DFT results

According to the study of adsorption in the RPA (on RPBE's orbitals and structures), the (001) surface of Pt2Ge (I4/mmm) has an energy of on-top CO relative to the most favourable alternative site in the random-phase approximation of 0.29 eV and a RPA site energy difference for adsorbed H (atop minus most favorable other site) of 0.26 eV.

At the the study of adsorption in the RPA (on RPBE's orbitals and structures) level, Rh2TiIn (0 0 1) (#12) (sites: 2) shows an energy of on-top CO relative to the most favourable alternative site in the random-phase approximation of -0.06 eV.

At the the study of adsorption in the RPA (on RPBE's orbitals and structures) level, Zr2CoGa8 (0 0 1) (#123) (sites: 2) shows an energy of on-top CO relative to the most favourable alternative site in the random-phase approximation of -0.27 eV.

At the the study of adsorption in the RPA (on RPBE's orbitals and structures) level, the (111) surface of LaIr2Zn2 (P4/mmm) shows an energy of on-top CO relative to the most favourable alternative site in the random-phase approximation of -0.03 eV.

According to the study of adsorption in the RPA (on RPBE's orbitals and structures), the (0001) surface of Ti2TaGa2C2 (P-3m1) (sites: 2) has an energy of on-top CO relative to the most favourable alternative site in the random-phase approximation of -0.18 eV.

According to the study of adsorption in the RPA (on RPBE's orbitals and structures), ZrIrSi (0 1 0) (#62) (sites: 2) has an energy of on-top CO relative to the most favourable alternative site in the random-phase approximation of 0.17 eV.

At the the study of adsorption in the RPA (on RPBE's orbitals and structures) level, the (001) surface of Ca2NiAu (Amm2) (sites: 2) shows an energy of on-top CO relative to the most favourable alternative site in the random-phase approximation of -0.03 eV.

At the the study of adsorption in the RPA (on RPBE's orbitals and structures) level, Ni4GaP (0 1 0) (#26) shows an energy of on-top CO relative to the most favourable alternative site in the random-phase approximation of -0.27 eV and a RPA site energy difference for adsorbed H (atop minus most favorable other site) of 0.32 eV.

According to the study of adsorption in the RPA (on RPBE's orbitals and structures), Ru3B (0001) (#164) (sites: 2) has an energy of on-top CO relative to the most favourable alternative site in the random-phase approximation of -0.56 eV.

According to the study of adsorption in the RPA (on RPBE's orbitals and structures), ordered Zr0.5Ti0.5N (10-14) (#166) (sites: 2) has an energy of on-top CO relative to the most favourable alternative site in the random-phase approximation of -0.09 eV.

According to the study of adsorption in the RPA (on RPBE's orbitals and structures), Nb3Mo2Ge3C (10-10) (#193) (sites: 2) has an energy of on-top CO relative to the most favourable alternative site in the random-phase approximation of -0.21 eV.